Calculations on a neutral missing Ti atom (v_{Ti}) (site 1 of 2) in monoclinic Hf2Ti4C3N3 (C2, no. 5) (supercell of 36 atoms) with GGA-PBE yield a density of states within about 0.4 eV of the Fermi level of 0.235 states/eV per atom. With SCAN, we obtain for monoclinic TiNbVTaO8 (Pm, no. 6) a density of states within about 0.4 eV of the Fermi level of 0.252 states/eV per atom, a spin polarisation near the Fermi level of 73.72 % and a largest spin moment on one atom of 2.127 μB. Calculations on tetragonal KLaIrO4 (I4mm, no. 107) with GGA-PBE (remark: doubtful) yield a density of states within about 0.4 eV of the Fermi level of 0.458 states/eV per atom. Calculations on Co substituting for Pd in LiPdGa2 (Fm-3m) (1 in 8) with r²SCAN yield a density of states within about 0.4 eV of the Fermi level of 0.256 states/eV per atom. With GGA-PBEsol, we obtain for BaFe2Al9 (P6/mmm) a density of states within about 0.4 eV of the Fermi level of 0.589 states/eV per atom. Calculations on Al substituting for Ti in a sheet of TiS2 (25% Al) with GFN1-xTB (tight binding) yield a density of states within about 0.4 eV of the Fermi level of 0.488 states/eV per atom. With GGA-PBE, we obtain for Ti on the Ta site (Ti_{Ta}) in orthorhombic TaNbN2 (Pmc21, no. 26) (12.5% Ti doping) a density of states within about 0.4 eV of the Fermi level of 0.373 states/eV per atom. Calculations on monoclinic MoTe2 (P21/m, no. 11) with PBE+D3(BJ) yield a density of states within about 0.4 eV of the Fermi level of 0.366 states/eV per atom. With GGA-PBE, we obtain for Hf substituting for Ta (site 2 of 2) in Ta4NbC5 (R-3m) (25% Hf) a density of states within about 0.4 eV of the Fermi level of 0.285 states/eV per atom. Calculations on cubic PtIn2 (Fm-3m, no. 225) with GGA-PBEsol yield a density of states within about 0.4 eV of the Fermi level of 0.415 states/eV per atom. With GGA-PBEsol, we obtain for Bi substituting for Ru in RuIrO4 (P-421m) (1 in 4) a density of states within about 0.4 eV of the Fermi level of 0.545 states/eV per atom. Calculations on a neutral Ti vacancy in Zr3TiN4 (Pm-3m) (32-atom cell) with optB88-vdW yield a density of states within about 0.4 eV of the Fermi level of 0.380 states/eV per atom. With SCAN, we obtain for Y substituting for Sc in LiSc2Pt (Fm-3m) (1 in 16) a density of states within about 0.4 eV of the Fermi level of 0.618 states/eV per atom. Calculations on Al substituting for Si (next to 2 Pd, 4 Pt and 2 Si) in Pt3PdGeSi3 (Pm) (8.33% Al) with GGA-PBE yield a density of states within about 0.4 eV of the Fermi level of 0.261 states/eV per atom. With revPBE, we obtain for Zr on the Nb site (Zr_{Nb}) in trigonal HfNb2CN2 (P-3m1, no. 164) (25% Zr doping) a density of states within about 0.4 eV of the Fermi level of 0.321 states/eV per atom. With GGA-PBEsol, we obtain for ThP2 (Pnma) a density of states within about 0.4 eV of the Fermi level of 0.205 states/eV per atom. Calculations on Au on the Cu site (Au_{Cu}) in rhombohedral AgCuAl2 (R3m, no. 160) (25% Au doping) with PW91 yield a density of states within about 0.4 eV of the Fermi level of 0.318 states/eV per atom. With GFN1-xTB (tight binding), we obtain for S on the C site (S_{C}) (next to 3 Ge and 1 Si) in triclinic GeSi3C (P1, no. 1) (sublattice concentration 1/6) a density of states within about 0.4 eV of the Fermi level of 0.167 states/eV per atom. Calculations on In substituting for Pd in Co3Pd (Pmm2) (1 in 8) with DFT-LDA yield a density of states within about 0.4 eV of the Fermi level of 0.976 states/eV per atom, a spin polarisation near the Fermi level of -55.85 %, a net spin moment of the cell of 40.89 μB and a largest spin moment on one atom of 1.718 μB. With GGA-PBE, we obtain for orthorhombic Mg3FeB8 (Cmmm, no. 65) a density of states within about 0.4 eV of the Fermi level of 0.311 states/eV per atom, a spin polarisation near the Fermi level of -3.95 % and a largest spin moment on one atom of 1.481 μB. With DFT-LDA, we obtain for Zn on the Si site (Zn_{Si}) (next to 6 Si, 2 Ta, 1 Ti and 3 W) in orthorhombic TiW2TaSi4 (Pmm2, no. 25) (12.5% Zn doping) a density of states within about 0.4 eV of the Fermi level of 0.523 states/eV per atom. Calculations on rhombohedral TiAl3O6 (R3, no. 146) with r²SCAN yield a density of states within about 0.4 eV of the Fermi level of 0.269 states/eV per atom, a spin polarisation near the Fermi level of 99.98 % and a largest spin moment on one atom of 0.908 μB. With GGA-PBEsol, we obtain for a substitutional Ru impurity (Ru_{Tc}) in fcc Tc (sublattice concentration 1/27) a density of states within about 0.4 eV of the Fermi level of 1.087 states/eV per atom. Calculations on Te on the S site (Te_{S}) in spinel Co3S4 (12.5% Te doping) with vdW-DF-cx yield a density of states within about 0.4 eV of the Fermi level of 0.577 states/eV per atom. Calculations on a neutral N interstitial defect (N_{i}) in monoclinic HfTiMo2Si4 (Pm, no. 6) (supercell of 32 atoms) with r²SCAN yield a density of states within about 0.4 eV of the Fermi level of 0.502 states/eV per atom. Calculations on NaLiBa2Ca4N2 (Amm2) with r²SCAN yield a density of states within about 0.4 eV of the Fermi level of 0.618 states/eV per atom. Calculations on tetragonal Ba2TiTaO6 (P4/mmm, no. 123) with GGA-PBEsol yield a density of states within about 0.4 eV of the Fermi level of 0.212 states/eV per atom. Calculations on trigonal SnGeSi (P3m1, no. 156) with r²SCAN yield a density of states within about 0.4 eV of the Fermi level of 0.061 states/eV per atom. With GGA-PBEsol, we obtain for Ni on the Si site (Ni_{Si}) in tetragonal CeRu2Si2 (I4/mmm, no. 139) (10% Ni doping) a density of states within about 0.4 eV of the Fermi level of 1.419 states/eV per atom, a net spin moment of the cell of 0.000 μB and a largest spin moment on one atom of 0.000 μB. With GGA-PBEsol, we obtain for a neutral missing Sb atom (v_{Sb}) in CuAl2-type CrSb2 (supercell of 24 atoms) a density of states within about 0.4 eV of the Fermi level of 0.741 states/eV per atom, a spin polarisation near the Fermi level of 15.20 %, a net spin moment of the cell of 16.16 μB and a largest spin moment on one atom of 2.210 μB. With SCAN, we obtain for Ga on the Cd site (Ga_{Cd}) (next to 6 Se) in trigonal Cd3SSe2 (P-3m1, no. 164) (sublattice concentration 1/12) a density of states within about 0.4 eV of the Fermi level of 0.073 states/eV per atom. With DFT-LDA, we obtain for AuCu3-type YSn3 (Pm-3m) a density of states within about 0.4 eV of the Fermi level of 0.463 states/eV per atom.